First-principles data

We ran rev-vdW-DF2 on a vdW heterojunction of 1L HfSe2 on 1L GaSe with antiparallel AbbA-AcB stacking order (site order bottom to top, uppercase = anion, coherently strained layers) (remark: not checked against measurements; sensitive to the choice of valence shells) and found that its energy relative to AbbA BaC stacking is 60.23 meV per unit cell and its interlayer spacing between the facing atomic planes is 3.740 Å. We ran optB86b-vdW on an antiparallel bilayer of SnSe2 on GaSe midway between AbbA BaC and AbbA CbA stacking (site order bottom to top, uppercase = anion, coherently strained layers) (remark: not checked against measurements; sensitive to the choice of valence shells) and found that its energy relative to AbbA BaC stacking is 12.55 meV per unit cell and its interlayer spacing between the facing atomic planes is 3.237 Å. When a vdW heterojunction of 1L ZrSe2 on 1L GaSe with antiparallel AbbA-AcB stacking order (site order bottom to top, uppercase = anion, coherently strained layers) is calculated with rev-vdW-DF2 (remark: not checked against measurements; sensitive to the choice of valence shells), the energy relative to AbbA BaC stacking is 60.17 meV per unit cell and the interlayer spacing between the facing atomic planes is 3.703 Å.